## Na2InGaTe4 (sodium indium gallium telluride) [I-42m]
HSEsol results
theoretical minimum vertical gap between the valence and conduction bands: 1.23 eV
theoretical band gap with SOC: 0.96 eV
mass per unit volume: 5.29 g/cc
E_compound − E_competing phases: 1 meV atom⁻¹

## PbLa2S4 (lead lanthanum sulfide) [I-42d]
HSE06 hybrid DFT results
theoretical minimum vertical gap between the valence and conduction bands: 3.07 eV

## HgAl2Te4 (mercury aluminum telluride) [I-42m]
HSE06 hybrid DFT results
theoretical minimum vertical gap between the valence and conduction bands: 1.94 eV

## Ag2O3 (silver oxide) [Fdd2]
HSE06 hybrid DFT results
theoretical minimum vertical gap between the valence and conduction bands: 1.96 eV